DFT results

Crystal & Symmetry & System & Theory & Remark & Calculated bandgap energy [eV] & experiment \\
\hline
In$_{3}$GaN$_{3}$As & P3m1, No. 156 & (11$\bar{2}$0)-oriented surface, 8.9 Å film & DFT-HSE06 & doubtful: the gap is so narrow that the bands may be crossed or inverted & 0.13 & - \\
loellingite iron diarsenide & - & (0 1 0)-oriented surface, 17.6 Å film & rSCAN & doubtful: so small a gap may close between the k-points & 0.02 & bulk FeAs2 (marcasite, Pnnm): band gap = 0.2 eV \\